Simulation summary

Pca2₁ Hf0.5Zr0.5O2 with 3.12% Ba on cation sites, compensated by vacancies on 1.56% of O sites, (111) film at -1% biaxial strain, one quasi-random Zr16Hf15BaO63 cell, single domain, axis 1 the long one and 3 along the polarization as counted from fluorite by r²SCAN+rVV10 (remark: not checked against measurements) -> elastic tensor component C11 398 GPa, elastic tensor component C22 370 GPa, elastic tensor component C33 365 GPa, elastic tensor component C23 121 GPa, elastic tensor component C13 121 GPa, elastic tensor component C12 153 GPa
Cu2O(100) with 5.6 bridging OH/nm² (model of native copper oxide), reaction O-H* + MoCl5 → O-MoCl4* + HCl at a full inhibitor layer of (dimethylamino)trimethylsilane (bound by SiMe3(NMe2) + H* → SiC3H9* + C2H7N; 2.8 per nm²), 1.43 nm² cell, gas at 10 Pa by transition-state theory on optB88-vdW//r²SCAN+rVV10 (remark: not checked against measurements; an unconfirmed saddle; with estimated vibrations) -> log10 of the probability of reaction per gas-surface collision at 400 °C -14.5
bare Mo(110), C atom (bonded to H, C and S, and to Mo of the surface) of intact adsorbed thiophene, coverage 0.89 per nm² by RPBE ΔSCF on r²SCAN+rVV10 geometries (remark: its lab check passed, but had no case like this; at best metastable, as a reacted form is lower) -> carbon 1s electron binding energy below the Fermi level after calibration against a single experimental peak 284.17 eV
interstitial B at the (112)[1-10] symmetric tilt grain boundary in C11b MoSi2, 2.44 solute atoms per nm² by r²SCAN + Landauer transport (remark: this method missed its lab check on pure metals' clean boundaries; may not be converged; sensitive to the cell, as the crystal has few channels) -> ΔRA relative to the clean boundary -2.8 fΩ m², Sharvin-corrected specific resistance 12.1 fΩ m², ⟨R⟩, average electron reflection probability 61.1 %, area-normalized Landauer conductance 0.05065 ×10¹⁵ S/m²
amorphous InGaZnO4 of low density (4.75 g/cm³), In atom (with a share of the trapped electrons; neighbours O at 2.12, 2.13, 2.25, 2.28 and 2.37 Å; nearest metal In at 2.80 Å; 2.38 Å from the defect) at an O vacancy holding one H (charge -1; as H on metal; the missing O was bonded to 2 In and 1 Zn; nearest metals In at 1.4 Å, In at 2.4 Å, Zn at 2.6 Å, Ga at 3.1 Å and In at 3.7 Å) by DFT-r2SCAN (remark: not checked against measurements; a learned potential made the glass; metals trap two of the electrons, and in HSE06 such forms are almost never as stable as charge +1; without the cell's charged background, about 0.2 eV higher per unit of positive charge; with the core hole its sign may differ) -> initial-state contribution to the In 1s binding energy shift from the average over In atoms in the defect-free film 0.21 eV, initial-state ΔBE(In 1s) vs. the same atom without the defect -0.01 eV
H_i defect in amorphous Ga-Zn oxide, cation ratio Ga:Zn = 5:1, 174-atom sample no. 2, Fermi level at the conduction band minimum, against ½H2 by HISS (remark: a learned potential made the glass; not checked against measurements; includes a lasting rearrangement of the glass) -> defect formation energy at the lowest-energy site (q = -1, OH beside two trapped electrons) -0.48 eV
clean W(110) surface, reaction [C4H10O3P]H* + Hf(MeCp)2Me(OMe) → [C4H10O3P]Hf(MeCp)2(OMe)* + CH4 (Hf(MeCp)2Me(OMe) = methoxo(methyl)bis(methylcyclopentadienyl)hafnium) at a full inhibitor layer of butylphosphonic acid (bound by BuPO3H2 → PC4H10O3* + ½ H2; 5.4 per nm²), less one molecule per cell,, 1.48 nm² cell, gas at 10 Pa by transition-state theory on rev-vdW-DF2//r²SCAN+rVV10 (remark: not checked against measurements; the reference layer relaxed to a lower form; with estimated vibrations) -> Arrhenius activation energy of the reaction from the adsorbed state at 250 °C 1.42 eV, log10(k/s⁻¹) from the adsorbed state at 250 °C -3.9, log10 of the probability of reaction per gas-surface collision at 250 °C -18.2
(101) surface of α-cristobalite SiO2 with a single-silanol density of 4.9 nm⁻², Hf atom (in Cl3Hf; bonded to 3 Cl, and to 2 O of the surface) of the adsorbed product of the step O-H* + HfCl4 → O-HfCl3* + HCl, coverage 0.61 per nm² by r²SCAN+rVV10 (remark: the product may have lower forms) -> shortest Hf–Cl bond length 2.33 angstrom, Hf-Cl bond length (max) 2.38 angstrom, smallest r(Hf–O) to a substrate atom 1.92 angstrom, longest Hf–O(surf) bond length 2.35 angstrom, Δz above the uppermost heavy atom of the adsorbate-free surface 1.2 angstrom
the aqueous cleavage of the Si-Si bond of SiH2(OH)-Si(SiH3)3 (a cluster model of silicon) by HF2⁻, 3 further explicit waters, etchant at 1 mol/L, associative path by ωB97M-V/SMD//B3LYP-D4 (remark: this method missed its lab check) -> G_rel of the reactant complex (RC) at 25 °C, with the infinitely separated reactants set to zero 18.6 kJ/mol, free energy of activation from the separated reactants to the first transition state at 25 °C (Si–F bond formation with 2 hydrogen transfers) 44.1 kJ/mol, Gibbs free energy of the first intermediate (adduct) relative to the separated reactants at 25 °C 25.4 kJ/mol, ΔG‡ of TS2 (Si–Si scission, 25 °C) measured from the separated reactants 29.2 kJ/mol, Gibbs free energy of the second intermediate (bond cleaved, new group on the central atom) relative to the separated reactants at 25 °C 11.3 kJ/mol, ΔG(separated reactants → H-transfer TS3) at 25 °C 30.8 kJ/mol
gas-phase dissociative electron attachment e⁻ + EtPO3H2 → CH2P(O)(OH)2⁻ + CH3, parent molecule: ethylphosphonic acid by PBE0-D3(BJ)//ωB97X-D3(BJ) (remark: not checked against measurements) -> minimum energy thermochemically required for the reaction at 0 K 2.04 eV
a 4-layer stack of MoS2 in AbA CaC AcA CaC stacking, sites lettered from the bottom, anions in capitals by r²SCAN+rVV10 (remark: not checked against measurements) -> per-interface interlayer cohesive energy 22.20 meV Å⁻², electrostatic potential jump from the vacuum below to the vacuum above 55.9 mV, perpendicular 2D polarization P⊥ (positive from bottom to top) 0.495 pC/m
an extra Zn atom in organosilicate glass (SiCOH) with one methyl group to three Si, mean over cells' lowest sites by DD-PBE0 on r²SCAN geometries (remark: not checked against measurements; the glass is a bond-switching model) -> double donor level (2+/+) above Ev 4.63 eV, donor level (+/0) above Ev 4.67 eV